Computed values

Within transition-state theory on rev-vdW-DF2//r2SCAN+rVV10, the reaction O-H* + HfCp(OMe)3 → O-Hf(C5H5)(OMe)2* + MeOH (HfCp(OMe)3 = (cyclopentadienyl)trimethoxohafnium) on methylated amorphous SiO2 with 2.8 × 10¹⁴ Si-CH3/cm² and 1.4 × 10¹⁴ OH/cm² (SiOCH model) (1.45 nm² slab cell, gas phase at 10 Pa) (remark: this method missed its lab check on sticking probabilities; one patch of a glass that a learned potential made; the slab may have a lower form) is found to have a Arrhenius activation energy of the reaction from the adsorbed state (250 °C) of 0.13 eV, a log10 of the rate constant of the reaction from the adsorbed state in s⁻¹ (250 °C) of 11.9, a log10 of the reverse rate constant in s⁻¹ (250 °C) of 9.3 and a log10 of the reaction probability per collision (250 °C) of -2.2.
Within ωB97M-V//r2SCAN+rVV10, AlCl3 adsorbate on a bare α-Al2O3(1-102) slab (adsorbed without dissociation, 0.82/nm²) (remark: not checked against measurements; counts from the monomer, though the vapour can be largely dimers) is found to have an adsorption energy (negative if bound) of -3.72 eV.